| Formula | Space group | Theory | Stabilisation energy of non-collinear magnetic order with respect to the lowest-energy collinear order [meV per magnetic atom] | Stabilisation energy of non-collinear magnetic order at fixed crystal structure [meV per magnetic atom] | Energy gain of noncoplanar order over the lowest coplanar or collinear state [meV per magnetic atom] | Stabilization energy of the most stable spin configuration found, collinear or not, relative to the trial's own configuration [meV per magnetic atom] | net magnetisation per magnetic atom with non-collinear spins allowed [μB] | net magnetization μ₀M with unconstrained spin directions [T] |
|---|---|---|---|---|---|---|---|---|
| Cu3WO6 | #205 | r²SCAN+U | 0.0 | 0.0 | 0.0 | 0.0 | 0.00 | 0.00 |